Computed values

Within r²SCAN+rVV10//rev-vdW-DF2, surface-bound Al(CH₃) on the (110) facet of tungsten (1.14 nm² cell) (remark: not checked against measurements) is found to have an average formation energy per adsorbate at a coverage of 0.9 nm⁻², relative to bulk Al and gas-phase CH₄ and H₂ of -0.88 eV, an average formation energy per adsorbate at a coverage of 5.3 nm⁻², relative to bulk Al and gas-phase CH₄ and H₂ of -1.06 eV, an average formation energy per adsorbate at a coverage of 7.0 nm⁻², relative to bulk Al and gas-phase CH₄ and H₂ of -1.08 eV, an average formation energy per adsorbate at a coverage of 8.8 nm⁻², relative to bulk Al and gas-phase CH₄ and H₂ of -1.07 eV and an average formation energy per adsorbate at a coverage of 10.5 nm⁻², relative to bulk Al and gas-phase CH₄ and H₂ of -0.88 eV.